First-principles data

Q: What does DFT (r2SCAN) give for Al2BeSe4 (space group I-4)?
A: The mean electron effective mass is 0.38 electron masses.